First-principles data

gaseous Nb(OEt)3, name: triethoxoniobium by ωB97M-V//ωB97X-D3(BJ) (remark: not checked against measurements) -> vertical ionization energy 5.75 eV, adiabatic ionization energy 5.64 eV
gaseous TiF3(NH2), name: amidotrifluorotitanium by PBE0-D3(BJ)//ωB97X-D3(BJ) (remark: not checked against measurements) -> vertical ionization energy 10.80 eV, adiabatic ionization energy 10.04 eV, vertical electron affinity 0.36 eV, adiabatic electron affinity 1.10 eV, anion vertical detachment energy 1.88 eV
gaseous MoCpF, name: (cyclopentadienyl)fluoromolybdenum by PBE0-D3(BJ)//ωB97X-D3(BJ) (remark: not checked against measurements) -> vertical ionization energy 6.71 eV, adiabatic ionization energy 6.58 eV, vertical electron affinity 0.34 eV, adiabatic electron affinity 0.39 eV, anion vertical detachment energy 0.40 eV
gaseous HfF4(PH3), name: tetrafluoro(phosphine)hafnium by r2SCAN-D4//ωB97X-D3(BJ) (remark: not checked against measurements) -> vertical ionization energy 11.17 eV, adiabatic ionization energy (the cation is in loosely held pieces) 9.62 eV, adiabatic electron affinity 0.40 eV, anion vertical detachment energy 1.48 eV
gaseous NbBr4, name: niobium tetrabromide by PBE0-D3(BJ)//ωB97X-D3(BJ) (remark: not checked against measurements) -> vertical ionization energy 7.62 eV, adiabatic ionization energy 7.47 eV, vertical electron affinity 2.39 eV, adiabatic electron affinity 2.73 eV, anion vertical detachment energy 2.99 eV
gaseous Nb(SiH3)Cl4, name: tetrachloro(silyl)niobium by PBE0-D3(BJ)//ωB97X-D3(BJ) (remark: not checked against measurements) -> vertical ionization energy 9.27 eV, adiabatic ionization energy (the cation is rearranged) 7.52 eV, vertical electron affinity 2.34 eV, adiabatic electron affinity 2.77 eV, anion vertical detachment energy 3.19 eV
gaseous BEt2Cl, name: chlorodiethylborane by PBE0-D3(BJ)//ωB97X-D3(BJ) -> vertical ionization energy 9.99 eV, adiabatic ionization energy 9.40 eV
gaseous Bi(OMe), name: methoxobismuth by r2SCAN-D4//ωB97X-D3(BJ) (remark: not checked against measurements) -> vertical ionization energy 7.68 eV, adiabatic ionization energy 7.65 eV, vertical electron affinity 1.06 eV, adiabatic electron affinity 1.23 eV, anion vertical detachment energy 1.22 eV
gaseous RuOCl3, name: trichlorooxoruthenium by B2GP-PLYP-D3(BJ)//ωB97X-D3(BJ) (remark: not checked against measurements) -> vertical ionization energy 9.70 eV, adiabatic ionization energy 9.56 eV, vertical electron affinity 3.28 eV, adiabatic electron affinity 3.70 eV
gaseous SnCl2(NEtMe), name: dichloro(ethylmethylamido)tin by ωB97M-V//ωB97X-D3(BJ) (remark: not checked against measurements) -> vertical ionization energy 8.83 eV, vertical electron affinity 2.50 eV, adiabatic electron affinity 3.09 eV, anion vertical detachment energy 3.72 eV
gaseous AlFI, name: fluoroiodoaluminium by ωB97M-V//ωB97X-D3(BJ) (remark: not checked against measurements) -> vertical ionization energy 8.49 eV, vertical electron affinity 1.95 eV, adiabatic electron affinity 2.52 eV, anion vertical detachment energy 2.89 eV
gaseous Te(SMe)2, name: bis(methanethiolato)tellurium by ωB97M-V//ωB97X-D3(BJ) (remark: not checked against measurements) -> vertical ionization energy 8.26 eV, adiabatic ionization energy 7.91 eV, adiabatic electron affinity 1.02 eV, anion vertical detachment energy 2.30 eV
gaseous ZrCl3I, name: trichloroiodozirconium by B2GP-PLYP-D3(BJ)//ωB97X-D3(BJ) -> vertical ionization energy 10.16 eV
gaseous Ge(dmamp), name: (1-dimethylamino-2-methyl-2-propoxo)germanium by B2GP-PLYP-D3(BJ)//ωB97X-D3(BJ) (remark: not checked against measurements) -> vertical ionization energy 5.33 eV, adiabatic ionization energy 5.08 eV, adiabatic electron affinity (the anion is rearranged) 0.06 eV, anion vertical detachment energy (the anion is rearranged) 0.83 eV
gaseous OsBr2, name: osmium dibromide by r2SCAN-D4//ωB97X-D3(BJ) (remark: not checked against measurements) -> vertical ionization energy 8.54 eV, adiabatic ionization energy 8.52 eV, vertical electron affinity 2.95 eV, adiabatic electron affinity 2.98 eV, anion vertical detachment energy 2.84 eV
gaseous Sn(NH2)4, name: tetraamidotin by B2GP-PLYP-D3(BJ)//ωB97X-D3(BJ) (remark: not checked against measurements) -> vertical ionization energy 9.10 eV, adiabatic ionization energy 8.39 eV, adiabatic electron affinity 0.03 eV, anion vertical detachment energy 1.35 eV